First-principles data

When the reaction ScCp2Cl* → ScCpCl* + (Cp)* on Al/Sc-terminated Al3Sc(111) precovered with 2.5 (Cp) per nm² (cell cross-section 2.03 nm^2) is calculated with optB88-vdW//rev-vdW-DF2 (remark: the same calculation in rev-vdW-DF2 missed its lab check on clean surfaces' barriers; the path may rise further; a lower path may have been missed; only an estimate, as no saddle converged; DFT didn't follow the whole path), the energy of the transition state relative to the gas-phase reactant is 0.09 eV. We ran r2SCAN+rVV10 on the band of the bend of OH bonded to two Hf (the highest in wavenumber of 7 such; one mode per cell) at the reacting site before the step O-H* + O-Hf(OH)3* → (O)2Hf(OH)2* + H2O (earlier: HfCl4 binds at O-H and loses Cl as HCl, then H2O replaces the grafted group's Cl with OH, releasing HCl (three times)) on OH-covered monoclinic HfO2(-111) (2.3 terminal OH nm⁻², 2.3 bridging OH nm⁻²) (supercell cross-section 1.3 nm²) (remark: such values missed their lab check in r2SCAN+rVV10) and found that its harmonic wavenumber is 1096 cm-1 and its harmonic wavenumber with D in place of H is 794 cm-1.